DFT results

HSE06 predicts that a neutral N monovacancy (next to 1 Ti and 5 Zr) in zirconium titanium niobium nitride (Zr2TiNbN4) in P4mm, #99 (32-atom cell, from the pure elements) (remark: doubtful: it includes the strain energy of another functional's geometry) has a formation energy E_f of 3.3 eV.
r²SCAN gives a neutral Ca monovacancy (4-fold site) in Ca5F2N4Nb in Amm2, #38 (36-atom cell, from the pure elements) a formation energy E_f of 0.7 eV.
r²SCAN gives a neutral Ru monovacancy in intermetallic BaRuIn3 in Pm-3m, #221 (40-atom cell, from the pure elements) a formation energy E_f of 0.4 eV.
GAM gives a neutral Sr monovacancy (site 2 of 2) in Sb5Sr8Te in I-4, #82 (28-atom cell, from the pure elements) (remark: doubtful: it includes the strain energy of another functional's geometry) a formation energy E_f of 2.1 eV.